A (110)-oriented surface of Zr4CN (I41md) (film thickness 10.8 Å) was studied in r2SCAN meta-GGA, where its average nearest-neighbor distance equals 2.239 Å, its height difference between the highest and lowest nuclei in the film equals 9.867 Å and its minimum interatomic distance equals 2.119 Å.
Within r2SCAN meta-GGA, a (101)-oriented surface of TaWSi4 (P4/mmm) (film thickness 12.0 Å) is found to have an average nearest-neighbor distance of 2.581 Å, a height difference between the highest and lowest nuclei in the film of 10.73 Å and a minimum interatomic distance of 2.513 Å.